Computed values

When the reaction O-H* + AlMe2(OiPr) → O-AlMe(OiPr)* + CH4 (AlMe2(OiPr) = isopropoxodimethylaluminium) at a full inhibitor layer of bis(dimethylamino)dimethylsilane (bound by SiMe2(NMe2)2 + H* → SiC4H12N* + C2H7N; 2.1 per nm²), less one molecule per cell, on amorphous SiO2 with 4.1 OH per nm² (1.45 nm² cell) is calculated with r²SCAN+rVV10 (remark: one patch of a glass that a learned potential made; the reference layer relaxed to a lower form; the slab has a lower form), the reacting H-C distance at the transition state is 1.54 Å, the reacting Al-O distance at the transition state is 1.81 Å, the reacting O-H distance at the transition state (shortest of 3) is 1.07 Å, the reacting O-H distance at the transition state (longest of 3) is 1.35 Å and the reacting Al-C distance at the transition state is 2.04 Å.